Calculated properties

Compound	Space group	Case	Functional	Remark	Result
reduced-density amorphous InGaZnO₄ (ρ = 5.24 g cm⁻³)	-	O atom (bonded to 1 In, 1 Ga and 1 Zn; 2.37 Å from the defect) at interstitial H (charge -1; as a hydroxyl; nearest metals Zn at 2.5 Å, In at 2.7 Å, In at 2.7 Å, Zn at 3.1 Å and In at 3.3 Å)	r²SCAN	such values missed their lab check; a learned potential made the glass; it may ionize in a larger cell; metals trap two of the electrons, and in HSE06 such forms are almost never as stable as charge +1; includes a lasting rearrangement of the glass	¹⁷O quadrupolar coupling constant C_Q 4.70 MHz; electric field gradient asymmetry parameter 0.35
quartz (O₂Si)	P3₂21	substitutional vanadium on the Si site, charge -1, spin 1, about C2 symmetry, nucleus: V with 4 O at 1.86 Å, part of the defect and with the most spin	r²SCAN on HSE06 geometries	transition-metal guests' couplings missed their lab check; the orbital term is left out, and may be large	⁵¹V isotropic HFCC -95.5 MHz; A_dip(⁵¹V) (A_∥ = A_iso + 2A_dip) 1.10 MHz